First-principles data

| formula | space group | method | result |
|---|---|---|---|
| monoclinic Bi₂Sn₂InTl | Cm | DFT-PBEsol | ρ 9.521 g/cm^3; mean nearest-neighbor separation 3.326 Å; a-axis length 11.77 Å; b-axis lattice constant 13.55 Å; lattice parameter c 10.34 Å; lattice parameter β (conventional cell) 124.5 ° |
| hexagonal V₂Lu | P6/mmm | DFT-HSE06 | average DOS within approximately ±0.2 eV of the Fermi level 0.555 states/eV per atom; mean carrier speed at the Fermi energy 4.566 10⁵ m/s |